Calculated properties

At the r2SCAN+rVV10 level, Ba2CdTe3 (#62) shows a density of 5.70 g/cm³, an energy above competing phases of -7 meV/atom and a cohesive energy of 3.80 eV/atom.